Simulation summary

formula & space group & method & result \\
\hline
Al2BiAs & I-42d & r2SCAN+rVV10 & electron density-of-states effective mass 0.22 m0; effective density of states in the conduction band at room temperature 2.6e+18 cm⁻³; gap to the next-higher conduction band 0.00 eV; valence-band hole effective mass 0.44 m0; m$_{dh}$* 0.59 m0; N$_{v}$ at room temperature 1.1e+19 cm⁻³ \\
orthorhombic potassium calcium bromide KCaBr$_{3}$ & Cmcm, #63 & r2SCAN+rVV10 & m*$_{h}$,∥c 2.0 m0; m$_{h}$* (∥ b) 2.3 m0; hole eff. mass (a direction) 2.8 m0 \\
monoclinic Pd-Ga-Sn compound PdGaSn$_{3}$ & C2/m, #12 & r²SCAN & width of the hyperbolic region 0.00 eV; absorptive part ε$_{2}$ of the interband dielectric function averaged from 800 to 2500 nm 73 \\
hexagonal niobium nickel phosphide Nb$_{2}$Ni$_{12}$P$_{7}$ & P$\bar{6}$, #174 & r²SCAN & C$_{11}$ 330 GPa; C$_{12}$ 177 GPa; C$_{13}$ 163 GPa; C$_{33}$ 307 GPa; C$_{44}$ 86.9 GPa \\